First-principles data

Calculations on a neutral Si antisite on the C site (Si_C) (site 2 of 8) in TaSi₇C₈ (space group Cm) (32-atom supercell) with HSE yield a DOS near EF (about ±0.4 eV) of 0.058 states/eV per atom.
With rev-vdW-DF2, we obtain for a neutral Sn vacancy in WSn3S4Se4 (space group R3m) (48-atom cell) a DOS near EF (about ±0.4 eV) of 0.350 states/eV per atom.
With rVV10, we obtain for Ge substituting for Te (Ge_Te) (next to 1 Ti and 2 Zr) in ordered Zr₀.₅Ti₀.₅Te₂ (space group P2/m) (substituted fraction x = 1/16) a DOS near EF (about ±0.4 eV) of 0.494 states/eV per atom.
With r²SCAN, we obtain for a neutral W vacancy (site 1 of 8) in Ta3NbW8 (space group P3m1) (36-atom cell) a DOS near EF (about ±0.4 eV) of 0.565 states/eV per atom.
Calculations on BaRuPF (space group P4/nmm) with GGA-PBEsol (remark: doubtful) yield a DOS near EF (about ±0.4 eV) of 0.308 states/eV per atom.
Calculations on a neutral Te vacancy (site 1 of 4) in HfZrSe2Te2 (space group Pm) (24-atom cell) with rVV10 yield a DOS near EF (about ±0.4 eV) of 0.479 states/eV per atom.
Calculations on Ba₄PtP (space group C2/c) with HSE yield a DOS near EF (about ±0.4 eV) of 0.674 states/eV per atom.
With r2SCAN+SOC, we obtain for a neutral Ge vacancy in Zr3GeN2 (space group P63/mmc) (36-atom cell) a DOS near EF (about ±0.4 eV) of 0.376 states/eV per atom.
With HSE, we obtain for a neutral Ru antisite on the Mn site (Ru_Mn) in MnRuFeAl (space group R3m) (32-atom supercell) a DOS near EF (about ±0.4 eV) of 0.399 states/eV per atom, a spin polarization near EF of -17.24 %, a total spin moment per cell of 15.03 Bohr magnetons and a maximum local spin moment of 3.885 Bohr magnetons.
With GGA-PBEsol, we obtain for a neutral Ba vacancy in Ba2Ag3InAl4 (space group P-4m2) (30-atom cell) a DOS near EF (about ±0.4 eV) of 0.555 states/eV per atom.
Calculations on Ta2WAl (space group P4/mmm) with OFR2 yield a DOS near EF (about ±0.4 eV) of 0.564 states/eV per atom.
Calculations on Zr4GaC2 (space group Cmcm) with r²SCAN yield a DOS near EF (about ±0.4 eV) of 0.469 states/eV per atom.
With r2SCAN+SOC, we obtain for a neutral Hf self-interstitial (Hfᵢ) in HfZr₂ (space group P6/mmm) (36-atom supercell) a DOS near EF (about ±0.4 eV) of 0.857 states/eV per atom.
Calculations on Ru substituting for Ir (Ru_Ir) in La₅Ir₂O₁₂ (space group C2/m) (substituted fraction x = 1/4) with r2SCAN+rVV10 yield a DOS near EF (about ±0.4 eV) of 0.174 states/eV per atom, a spin polarization near EF of -18.86 %, a total spin moment per cell of 0.991 Bohr magnetons and a maximum local spin moment of 1.164 Bohr magnetons.
With BEEF-vdW, we obtain for MgRh2Zn3Si2 (space group P3m1) a DOS near EF (about ±0.4 eV) of 0.218 states/eV per atom.
With r²SCAN, we obtain for a neutral Al-on-Y antisite in Y3RhAl3Sn2 (space group P31m) (27-atom cell) a DOS near EF (about ±0.4 eV) of 0.350 states/eV per atom.
With GGA-PBEsol, we obtain for Ga substituting for Sn (Ga_Sn) in ordered Sn₀.₂Ge₀.₈ (space group I4₁/a) (substituted fraction x = 1/6) a DOS near EF (about ±0.4 eV) of 0.147 states/eV per atom.
With HSE, we obtain for Zn substituting for Ru (Zn_Ru) in Ca₂Ru₂O₇ (space group I4₁/amd) (substituted fraction x = 1/8) (remark: doubtful: the cell isn't fully relaxed) a DOS near EF (about ±0.4 eV) of 0.144 states/eV per atom.
With r²SCAN, we obtain for Si substituting for Bi (Si_Bi) (site 2 of 3) in La₂RhBi₄ (space group P-4m2) (substituted fraction x = 1/16) a DOS near EF (about ±0.4 eV) of 0.663 states/eV per atom.
With r2SCAN+D3(BJ)+SOC, we obtain for Ta substituting for Ti (11-fold site) in Ti2As (space group P31m) (1 in 18) a DOS near EF (about ±0.4 eV) of 0.834 states/eV per atom.
Calculations on a neutral Pd antisite on the Mg site (Pd_Mg) (14-fold site) in Mg₃Pd₄Al (space group I4/mmm) (32-atom supercell) with GGA-PBEsol yield a DOS near EF (about ±0.4 eV) of 0.379 states/eV per atom.
Calculations on Ti₃CrCN₃ (space group R3m) with r²SCAN yield a DOS near EF (about ±0.4 eV) of 0.290 states/eV per atom, a spin polarization near EF of -21.85 % and a maximum local spin moment of 2.529 Bohr magnetons.
Calculations on Ga substituting for B (Ga_B) in AlB2-type YB₂ (substituted fraction x = 1/16) with DFT-LDA yield a DOS near EF (about ±0.4 eV) of 0.351 states/eV per atom.
With r²SCAN, we obtain for Ti₂PtAl₃ (space group P6₃/mmc) a DOS near EF (about ±0.4 eV) of 0.528 states/eV per atom, a spin polarization near EF of -16.62 % and a maximum local spin moment of 1.049 Bohr magnetons.